| formula | symmetry | case | theory | remark | magnetic moment [μB per atom] |
|---|---|---|---|---|---|
| magnesium mercury cobalt oxide MgHg2CoO4 | Cm | on the lattice of MgCd2CoO4 | PBEsol | - | 0.00 |
| MoVS2Se2 | P-6m2 | +1.5% biaxial strain in the (0001) plane, other dimensions held | PBE+rVV10L | - | 0.12 |
| IrFeCTe | Pmn21 | - | PBEsol | - | 0.00 |
| lanthanum cobalt tin oxide La2CoSnO6 | P4/mmm | at 9 GPa | PBEsol | doubtful | 0.05 |
| h-YFO | P6_3/mmc | spins ferromagnetic | TPSS | - | 0.92 |
| Eu3CoO4 | Pm-3m | - | r2SCAN | - | 2.76 |
| Mn3Co20P6 | Fm-3m | - | PBE | - | 1.04 |
| yttrium molybdenum selenide YMoSe3 | P3m1 | +1.2% biaxial strain in the (0001) plane | PBE+D3(BJ) | - | 0.28 |